DFT results

Ba6Bi2PTe [#14]
functional: r2SCAN+rVV10
electric field gradient Vzz at Bi: -14.2 ×10²¹ V/m²
asymmetry parameter η of the Bi EFG tensor: 0.88
modulus of the bismuth nuclear quadrupole coupling e²Qq/h: 145 MHz
max. NQR freq. (Bi): 22.6 MHz
electric field gradient Vzz at P: 1.34 ×10²¹ V/m²
asymmetry parameter η of the P EFG tensor: 0.89

Y2HfS5 [#62]
functional: r2SCAN
electric field gradient Vzz at Y: 3.63 ×10²¹ V/m²
asymmetry parameter η of the Y EFG tensor: 0.75
electric field gradient Vzz at Hf: -10.8 ×10²¹ V/m²
asymmetry parameter η of the Hf EFG tensor: 0.76
modulus of the hafnium nuclear quadrupole coupling e²Qq/h: 876 MHz
max. NQR freq. (Hf): 176 MHz

LaZnBi2 [#139]
functional: r2SCAN+rVV10
electric field gradient Vzz at La: 0.03 ×10²¹ V/m²
electric field gradient Vzz at Zn: -1.42 ×10²¹ V/m²
asymmetry parameter η of the Zn EFG tensor: 0.00
modulus of the zinc nuclear quadrupole coupling e²Qq/h: 4.19 MHz
max. NQR freq. (Zn): 1.26 MHz

K2Sr3I8 [#12]
functional: r2SCAN+rVV10
electric field gradient Vzz at K: -0.70 ×10²¹ V/m²
asymmetry parameter η of the K EFG tensor: 0.41
modulus of the potassium nuclear quadrupole coupling e²Qq/h: 1.03 MHz
max. NQR freq. (K): 0.527 MHz

C32H26N2O4 [#2]
functional: r2SCAN+rVV10
electric field gradient Vzz at N: -6.26 ×10²¹ V/m²
asymmetry parameter η of the N EFG tensor: 0.03
modulus of the nitrogen nuclear quadrupole coupling e²Qq/h: 3.09 MHz
max. NQR freq. (N): 2.34 MHz

Zn2SiO4 (zinc silicate) [#122]
functional: r2SCAN
electric field gradient Vzz at Zn: 3.40 ×10²¹ V/m²
asymmetry parameter η of the Zn EFG tensor: 0.86
modulus of the zinc nuclear quadrupole coupling e²Qq/h: 10.0 MHz
max. NQR freq. (Zn): 2.72 MHz
electric field gradient Vzz at Si: 0.23 ×10²¹ V/m²
asymmetry parameter η of the Si EFG tensor: 0.00

Ir2AlB2 [#139]
functional: r2SCAN
electric field gradient Vzz at Al: 0.70 ×10²¹ V/m²
asymmetry parameter η of the Al EFG tensor: 0.00
modulus of the aluminum nuclear quadrupole coupling e²Qq/h: 2.49 MHz
max. NQR freq. (Al): 0.747 MHz
electric field gradient Vzz at B: -1.19 ×10²¹ V/m²
asymmetry parameter η of the B EFG tensor: 0.00

ZnSeO4·H2O [#15]
functional: r2SCAN
electric field gradient Vzz at Zn: 3.52 ×10²¹ V/m²
asymmetry parameter η of the Zn EFG tensor: 0.15
modulus of the zinc nuclear quadrupole coupling e²Qq/h: 10.4 MHz
max. NQR freq. (Zn): 3.10 MHz
electric field gradient Vzz at H: 3.10 ×10²¹ V/m²
asymmetry parameter η of the H EFG tensor: 0.08

RbTlCuCl4 [P21/m]
functional: r2SCAN+U+rVV10
electric field gradient Vzz at Rb: -3.17 ×10²¹ V/m²
asymmetry parameter η of the Rb EFG tensor: 0.40
modulus of the rubidium nuclear quadrupole coupling e²Qq/h: 10.2 MHz
max. NQR freq. (Rb): 5.25 MHz
electric field gradient Vzz at Tl: -4.90 ×10²¹ V/m²
asymmetry parameter η of the Tl EFG tensor: 0.80

NiRhCm2O6 [P21/c]
functional: r2SCAN+U
electric field gradient Vzz at Ni: -1.65 ×10²¹ V/m²
asymmetry parameter η of the Ni EFG tensor: 0.42
modulus of the nickel nuclear quadrupole coupling e²Qq/h: 6.48 MHz
max. NQR freq. (Ni): 3.33 MHz
electric field gradient Vzz at Rh: -5.56 ×10²¹ V/m²
asymmetry parameter η of the Rh EFG tensor: 0.73

C5H4Cl2N2O [#33]
functional: r2SCAN+rVV10
electric field gradient Vzz at O: -19.8 ×10²¹ V/m²
asymmetry parameter η of the O EFG tensor: 0.89
modulus of the oxygen nuclear quadrupole coupling e²Qq/h: 12.3 MHz
max. NQR freq. (O): 3.30 MHz

Hf2Nb3Si4 [#14]
functional: r2SCAN
electric field gradient Vzz at Hf: 6.60 ×10²¹ V/m²
asymmetry parameter η of the Hf EFG tensor: 0.51
modulus of the hafnium nuclear quadrupole coupling e²Qq/h: 538 MHz
max. NQR freq. (Hf): 112 MHz

Sr(OH)Cl·4H2O [#2]
functional: r2SCAN+rVV10
electric field gradient Vzz at Sr: 4.44 ×10²¹ V/m²
asymmetry parameter η of the Sr EFG tensor: 0.58
modulus of the strontium nuclear quadrupole coupling e²Qq/h: 32.8 MHz
max. NQR freq. (Sr): 5.31 MHz
electric field gradient Vzz at Cl: 1.20 ×10²¹ V/m²
asymmetry parameter η of the Cl EFG tensor: 0.15

SrMg2In6 [#71]
functional: r2SCAN
electric field gradient Vzz at Sr: 3.28 ×10²¹ V/m²
asymmetry parameter η of the Sr EFG tensor: 0.54
modulus of the strontium nuclear quadrupole coupling e²Qq/h: 24.2 MHz
max. NQR freq. (Sr): 3.94 MHz
electric field gradient Vzz at Mg: -0.64 ×10²¹ V/m²
asymmetry parameter η of the Mg EFG tensor: 0.05

CsBrF6 (cesium hexafluorobromate) [#148]
functional: r2SCAN
electric field gradient Vzz at Cs: 1.54 ×10²¹ V/m²
asymmetry parameter η of the Cs EFG tensor: 0.00
modulus of the cesium nuclear quadrupole coupling e²Qq/h: 0.128 MHz
max. NQR freq. (Cs): 0.027 MHz
electric field gradient Vzz at Br: 0.42 ×10²¹ V/m²
asymmetry parameter η of the Br EFG tensor: 0.00

La2Rh4CuSb3 [#115]
functional: r2SCAN
electric field gradient Vzz at La: 2.48 ×10²¹ V/m²
asymmetry parameter η of the La EFG tensor: 0.85
modulus of the lanthanum nuclear quadrupole coupling e²Qq/h: 12.4 MHz
max. NQR freq. (La): 2.44 MHz
electric field gradient Vzz at Cu: 1.19 ×10²¹ V/m²
asymmetry parameter η of the Cu EFG tensor: 0.00